Simulation summary

Crystal  Symmetry  System  Theory  Remark  Result  expt.
VNbSe4  Cmmm  +2% biaxial strain in the (001) plane  PBE  -  calculated electronic band gap 0.00 eV  -
C2Si  P3m1  -  CHGNet 0.3.0 (machine-learned potential)  -  lowest ω_opt(Γ) (< 0 if imaginary) 181.8 1/cm  -
LiF₂  -  free-standing 2D crystal, lattice parameters set to AgF₂ values  PBE  doubtful  WF 7.58 eV  -
SnSi₂C₃  P3m1, trigonal  -3% equibiaxial strain in (0001), other strain components zero  PET-OMAD-S (machine-learned potential)  without LO-TO splitting  highest phonon wavenumber at q = 0 (without LO–TO splitting) 931 1/cm  -
ordered Sn₀.₅Si₀.₅O₂  P2, monoclinic  -1.5% uniaxial strain parallel to [100]  MACE-MPA-0 (machine-learned potential)  -  strain-induced change in total energy 0.703 meV atom⁻¹; axial stress under uniaxial loading (tensile positive) -1.011 GPa  -
HgCd₂S₂Se  P3m1, trigonal  -  PBEsol  doubtful  Voigt–Reuss–Hill shear modulus 15.06 GPa; polycrystalline Young's modulus (Hill) 41.56 GPa; C11 82.58 GPa; C12 48.35 GPa; C13 41.84 GPa; C33 89.47 GPa  -
ordered In₀.₇₅Ga₀.₂₅Se  -  free-standing 2D crystal, biaxially strained in plane by +2%  PBE  doubtful  CBM depth below vacuum 4.47 eV  -
pyrochlore Cd₂Ta₂O₇  -  -  PBE0@PBE  -  calculated electronic band gap 4.28 eV  band gap = 3.35 eV
SnGeSi₂O₈  P3m1, trigonal  -  revTPSS  doubtful: it includes the strain energy of another functional's geometry  formation energy per atom -2.04 eV per atom  -
Ru₂IrNiSi₈  P2/m, monoclinic  (001) biaxial strain, ε = -0.5%  PBEsol  -  atomic volume 14.4 Å³ per atom  -
SrCeO₃  P3m1, trigonal  (0001) biaxial strain, ε = -3%  PBE+U  -  strain-induced change in total energy 22.25 meV atom⁻¹; mean in-plane stress (negative in compression) -7.881 GPa  -
AuIn4  C2/m  +2% biaxial strain in the (100) plane, other dimensions held  PBEsol  doubtful  strain-induced change in total energy 5.588 meV atom⁻¹  -
CdZnSnO₄  Pmma, orthorhombic  +3% uniaxial strain parallel to [001]  PBEsol  -  atomic volume 13.0 Å³ per atom  -
RuAl2  I4/mmm  -1.5% uniaxial strain along [100], other dimensions held  MACE-MPA-0 (machine-learned potential)  without LO-TO splitting  highest phonon wavenumber at q = 0 (without LO–TO splitting) 429 1/cm  -
Mg4Zn3O7  R3m  +1% biaxial strain in the (0001) plane, other dimensions held  PBE  -  strain-induced change in total energy 2.540 meV atom⁻¹; mean in-plane stress (negative in compression) 3.902 GPa  -
Ca₂ScSbO₆  I4/m, tetragonal  -  WC  -  calculated electronic band gap 3.83 eV  -
ordered Ge₀.₃Si₀.₇  R3m, rhombohedral  (0001) biaxial strain, ε = +2%  PET-OMAD-S (machine-learned potential)  -  strain-induced change in total energy 8.928 meV atom⁻¹; mean in-plane stress (negative in compression) 3.355 GPa  -
Mg₂CdZnO₄  P4/mmm, tetragonal  (110) biaxial strain, ε = -2%  HSE06@PBE  -  calculated Eg^dir 3.946 eV  -
magnetite (Fe₃O₄)  -  -  AM05+U  -  density of electronic states g(E) within roughly 0.4 eV on either side of the Fermi level 0.692 states/eV per atom; degree of spin polarisation around EF -6.98 %; largest local spin magnetic moment μ_spin 4.064 Bohr magnetons  ordered moment = 3.82 μB (single crystal, for Fe, 298 K, A (tetrahedral) site, 1.2% Ti, room temperature uncertain)
Ag2CdGeSe4  P1  -  PBEsol0  -  calculated electronic band gap 1.29 eV  -
2H-WSe₂  -  -  PET-MAD-S 1.6+D3(BJ) (machine-learned potential)  -  lowest ω_opt(Γ) (< 0 if imaginary) 13.08 1/cm  -
Tl₂ZnCl₄  P2₁, monoclinic  -  PET-OMat-S (machine-learned potential)  without LO-TO splitting  highest phonon wavenumber at q = 0 (without LO–TO splitting) 277 1/cm  -
RuZr₂N₃  P3̄m1, trigonal  -  SevenNet-l3i5 (machine-learned potential)  -  C11 314.6 GPa; C12 266.3 GPa; C13 184.9 GPa; C33 292.3 GPa; C44 23.19 GPa  -
TiSeTe  -  free-standing 2D crystal  PBE  -  calculated Eg^dir 0.183 eV  -